Simulation summary

* Ga2Te5 (space group No. 87), (100) surface plane, 7.9 Å thick: r2SCAN meta-GGA ionization energy 5.59 eV